First-principles data

crystal & space group & case & functional & lowest optical phonon at the zone centre (negative if imaginary) [cm⁻¹] \\
\hline
rhombohedral GaAlAsSb & R3m & +1.5% shear strain between [11-20] and [0001] & r2SCAN meta-GGA & 42.40 \\
orthorhombic Mg-Hf-Ni-Pd compound Mg3Hf3NiPd5 & Cmm2 & at 8 GPa & r2SCAN meta-GGA & 65.71 \\